{"formula": "Be atom occupying an W site in amorphous WSi2", "case": "mean over sites", "xc": "r²SCAN", "remark": "not checked against measurements; a learned potential made the glass; some hops differ from the host atom's; only 2 sites gave a value; sites were chosen for an easy hop of the host's atom", "binding energy to a neighbouring W vacancy (positive if they attract) [eV]": 0.08, "activation energy of the vacancy hop relative to W's own (barrier difference less binding) [eV]": -1.15}